compound & space group & theory & formation energy [eV per atom] \\
\hline
Ca2Ni3O8 & C2/m & r2SCAN+U+rVV10 & -1.58 \\
CsKHfMoN$_{4}$ & P2$_{1}$3, #198 & r2SCAN & -0.94 \\
CaMg$_{2}$Pd & Cmcm, #63 & r2SCAN & -0.48 \\
Pa$_{2}$Fe$_{3}$Co & R$\bar{3}$m, #166 & r2SCAN & -0.06 \\
SrLaRu$_{2}$O$_{6}$ & Pmn2$_{1}$, #31 & r2SCAN & -2.23 \\
AlReO$_{4}$ & I$\bar{4}$m2, #119 & r2SCAN & -2.19 \\
Cd$_{2}$(CN$_{2}$)S & P$\bar{4}$m2, #115 & HSE06 & -0.16 \\
KAuAl$_{2}$Te$_{3}$Se & I4$_{1}$/acd, #142 & r2SCAN & -0.69 \\
Zr$_{6}$TiN$_{6}$H$_{2}$ & R3m, #160 & r2SCAN & -1.66 \\
Al$_{5}$Se$_{8}$ & R$\bar{3}$m, #166 & r2SCAN+rVV10 & -0.80 \\
NaBa$_{4}$Be$_{2}$Ti$_{2}$B$_{6}$O$_{18}$Cl$_{3}$ & P4$_{2}$nm, #102 & PBEsol & -2.75 \\
PdAlGe & F$\bar{4}$3m, #216 & r2SCAN & -0.45 \\
Rb$_{3}$Sc(PO$_{4}$)$_{2}$ & P$\bar{3}$m1, #164 & r2SCAN & -2.76 \\
CdGa2SnN4 & Pmn21 & r2SCAN & -0.23 \\
Ca$_{2}$Ni$_{3}$Ge & R$\bar{3}$m, #166 & r2SCAN+rVV10 & -0.32 \\
Mg$_{2}$HfZr$_{3}$N$_{6}$ & C2/m, #12 & r2SCAN & -1.72 \\